First-principles data

Ti2HfIr2CoAlGa [I2_12_12_1, no. 24] | HSE06 | density of states within about 0.4 eV of the Fermi level: 0.375 states/eV per atom | energy of mixing from Ti2HfIr2CoAl2 and Ti2HfIr2CoGa2 in the P-4m2 structure: -0.541 meV/atom
MnGaGe [P4/nmm, no. 129], In at the Mn position (In_Mn), site fraction 1/8 | PBEsol | density of states within about 0.4 eV of the Fermi level: 0.601 states/eV per atom | spin polarisation near the Fermi level: -33.28 % | net spin moment of the cell: 10 μB | largest spin moment on one atom: 2.142 μB
Mg7In [C2/m, no. 12], Ag at the In position (Ag_In), site fraction 1/4 | MS-B86bl | density of states within about 0.4 eV of the Fermi level: 0.408 states/eV per atom
D03 Fe3Ge, Pt at the Fe position (Pt_Fe) (next to 8 Fe), 4.17% Pt-doped | r²SCAN | density of states within about 0.4 eV of the Fermi level: 0.832 states/eV per atom | spin polarisation near the Fermi level: -55.48 % | net spin moment of the cell: 55.43 μB | largest spin moment on one atom: 2.682 μB
Nb2WMoSe8 [P3m1, no. 156], neutral Se vacancy (V_Se) (site 4 of 8), supercell of 36 atoms | HSE06 | density of states within about 0.4 eV of the Fermi level: 0.344 states/eV per atom
ScTi2PtN [I4/mcm, no. 140], neutral Ti vacancy (V_Ti), supercell of 30 atoms | r²SCAN | density of states within about 0.4 eV of the Fermi level: 0.633 states/eV per atom
Hf4Ni3P8 [P-4m2, no. 115], Se at the P position (Se_P) (site 3 of 4), 6.25% Se-doped | BEEF-vdW | density of states within about 0.4 eV of the Fermi level: 0.450 states/eV per atom
Ba4BiP [P4/mmm], neutral Bi vacancy, 24-atom cell | WC | density of states within about 0.4 eV of the Fermi level: 1.154 states/eV per atom